DFT results

Compound  Case  Theory  Remark  Result
interstitial B at the coincidence interface of RuAl(110) with N-terminated TiN(111)  Γ = 1/1.64 atoms/nm², 13:21 interface supercell, twisted by 11.3°, TiN lattice strained 1.7% and -1.2%  DFT-PBEsol  not checked against measurements; an idealized interface, with no sites tried inside the TiN  E_seg at the most stable site, relative to a bulk RuAl interstitial site (negative = bound) -1.23 eV
interstitial B at the Σ7 (321)[-111] symmetric tilt grain boundary in CsCl-type RuAl  A = 1.00 nm² per solute  RPBE  not checked against measurements  E_seg at the most stable site, relative to a bulk RuAl interstitial site (negative = bound) -1.31 eV
interstitial N segregated to the RuAl(110)/WC-structured TaN(0001) interface with Ta termination of the TaN  Γ = 1/1.51 atoms/nm², 6:10 interface supercell, twisted by 24.7°, TaN lattice strained 1.6% and -0.5%  RPBE  not checked against measurements; an idealized interface, with no sites tried inside the TaN  E_seg at the most stable site, relative to a bulk RuAl interstitial site (negative = bound) -1.52 eV
interstitial H at the metastable form of the coincidence interface of RuAl(110) with O-terminated α-quartz SiO2(0001)  minimum-energy interstitial site, 1 solute atom/1.26 nm², supercell matching 10:6 surface cells, rotation θ = 0°, ε(SiO₂) = 1.1%, -1%  DFT-r2SCAN  not checked against measurements; an idealized interface, with no sites tried inside the SiO2; the partner has distorted; the clean interface may be only metastable; may not be fully relaxed; the host has moments that may be an artifact; the interface was relaxed in a higher electronic state  segregation energy referenced to an interstitial site in bulk RuAl (negative values favor segregation) -1.17 eV